formula; space group; case; theory; remark; result
CoPd₄In; Cmmm, orthorhombic; -; PET-OMat-S (machine-learned potential); -; ΔHf -0.2 eV atom⁻¹
Ag8Pb; I4/mmm; -; MACE-MPA-0 (machine-learned potential); -; "C44 28.08 GPa; Poisson's ratio from the Hill-averaged bulk and shear moduli 0.377; polycrystalline longitudinal elastic wave velocity vl 2.946 km/s; transverse acoustic velocity vT in polycrystalline form 1.311 km/s; ΘD (elastic) 164.6 K"
ordered GaTe₀.₂₅S₀.₇₅; C2/m, monoclinic; 50% unlike-species pairs, P1 ordering; SevenNet-0+D3(BJ) (machine-learned potential); -; "max. Γ phonon freq. (computed cell) 302.3 cm^-1; energy difference ΔE with respect to the Cm ordered configuration -12.87 meV atom⁻¹"
Mn₇Pd₉; I4/mmm, tetragonal; -; PBEsol; not the ground state; volume 14 Å3/atom
Ag₂Zn₂AlGaSe₆; P1, triclinic; uniaxial strain ε = -3% along [010]; r2SCAN+D3(BJ); -; CBM effective mass 0.13 m_0
CaCuCl6; R-3; -; vdW-DF-C09; doubtful: the run may have ended in a false, metastable or unconverged electronic or spin state; maximum spin magnetic moment on a single atom 0.001 μ_B
YTaN2O; P4mm; -; LDA; doubtful: it relaxed to a cell whose proportions differ from the given one's by over 8%; volume 13 Å3/atom
Ti₆NiAl; Pm3̄, cubic; -1% (001) biaxial strain; HSE06; -; calculated VBM–CBM gap 0.0 eV
C₄H₇BrINS₂; Cc, monoclinic; at p = 3 GPa; rVV10; -; lowest optical phonon frequency at Γ (imaginary shown as negative) 47.76 cm^-1
NaBa₂O₆At; Fm3̄m, cubic; uniaxial strain ε = -3.6% along [001]; TASK; -; calculated VBM–CBM gap 2.3 eV
Pb₂Mg₆Se₄Te₃S; Fmm2, orthorhombic; -3% (001) biaxial strain; PBEsol+D3(BJ); doubtful; orientationally averaged effective hole mass (harmonic average) 0.819 m_0
Cu₂FeSiSe₄; Pmn2₁, orthorhombic; -; MACE-MPA-0 (machine-learned potential); not the ground state; bulk modulus 60 GPa